Computed values

Crystal	Space group	System	Method	Remark	Result
AgBaMg	I4/mmm	neutral barium vacancy (VBa), 30-atom supercell	HSE	-	electronic density of states near the Fermi level (within about 0.4 eV) 0.617 states/eV per atom
Au2Ba3P4Zn2	P-3m1	substitutional copper impurity at the zinc site (CuZn), 1 out of 8	LDA	-	electronic density of states near the Fermi level (within about 0.4 eV) 0.139 states/eV per atom
MgNiO3	Pnma	-	GGA-PBEsol	-	electronic density of states near the Fermi level (within about 0.4 eV) 0.426 states/eV per atom
Al4Mo	Cm	substitutional iron impurity at the aluminum site (FeAl) (site 2 of 7), 1 out of 24	GAM	-	electronic density of states near the Fermi level (within about 0.4 eV) 0.403 states/eV per atom; spin polarization around the Fermi energy 4.54 %; net magnetic moment of the simulation cell (spin only) 3.567 μ_B; largest local spin magnetic moment μ_spin 3.040 μ_B
Ni2SnTi	Fm-3m	substitutional antimony impurity at the tin site (SbSn), 1 out of 8	r2SCAN+SOC	-	electronic density of states near the Fermi level (within about 0.4 eV) 0.582 states/eV per atom
diniobium carbide	P-3m1	-	HSE	-	electronic density of states near the Fermi level (within about 0.4 eV) 0.286 states/eV per atom
CoInRhSc	F-43m	neutral scandium vacancy (VSc), 32-atom supercell	HSE12	-	electronic density of states near the Fermi level (within about 0.4 eV) 0.218 states/eV per atom
AgSb3Sn2	Cc	neutral silver-on-tin antisite defect (AgSn) (site 2 of 2), 36-atom supercell	GGA-PBEsol	-	electronic density of states near the Fermi level (within about 0.4 eV) 0.281 states/eV per atom
2H-niobium diselenide	P6_3/mmc	substitutional bromine impurity at the selenium site (BrSe), 1 out of 16	r2SCAN+D3(BJ)-ATM	doubtful: the cells may differ in a second way, such as a distortion that only some of them made, so their differences needn't come from the stated change	electronic density of states near the Fermi level (within about 0.4 eV) 0.565 states/eV per atom
GePdZr	P2_1/m	-	r2SCAN+SOC	-	electronic density of states near the Fermi level (within about 0.4 eV) 0.324 states/eV per atom
AgAl6NiTi4	Imm2	neutral aluminum vacancy (VAl) (site 3 of 6), 24-atom supercell	r²SCAN	-	electronic density of states near the Fermi level (within about 0.4 eV) 0.742 states/eV per atom
Ta15W	Pm-3m	Nb substituting for Ta (site 1 of 4), 1 in 30	GGA-PBEsol	-	electronic density of states near the Fermi level (within about 0.4 eV) 1.221 states/eV per atom
CuNi2Pd2	Cmcm	-	LDA	-	electronic density of states near the Fermi level (within about 0.4 eV) 1.356 states/eV per atom; spin polarization around the Fermi energy -47.13 %; largest local spin magnetic moment μ_spin 0.723 μ_B
C4Sc2Zr3	C2/m	-	HISS	-	electronic density of states near the Fermi level (within about 0.4 eV) 0.260 states/eV per atom
ordered Hf0.5Ti0.5N	R3m	neutral hafnium-on-titanium antisite defect (HfTi), 28-atom supercell	GGA-PBEsol	-	electronic density of states near the Fermi level (within about 0.4 eV) 0.384 states/eV per atom
Y2HfRh2	P4/mbm	neutral Hf vacancy, 30-atom cell	r²SCAN	-	electronic density of states near the Fermi level (within about 0.4 eV) 0.672 states/eV per atom